{"formula": "tetragonal GaNbO6Pb2", "sg": "P4/mmm", "case": "under biaxial strain of -0.5% in the (100) plane", "xc": "HSE06@PBE", "theoretical direct band gap [eV]": 2.659}